First-principles data

HSE06 ΔSCF on r2SCAN+rVV10 geometries predicts that a C atom (in C2H6AlO3; bonded to 2 H, O and Al) of the adsorbed product of the step O-AlMe2* + O3 → O-AlMe(CH2-OOOH)* (earlier: AlMe3 monomer binds at O-H and loses Me as CH4) on α-cristobalite SiO2(101) with 4.9 single silanols per nm² (coverage 0.61 per nm²) (remark: not checked against measurements; the product may have lower forms) has a ΔBE(C 1s) vs. C bonded to 3 H and Al in AlMe3(g) of 1.32 eV.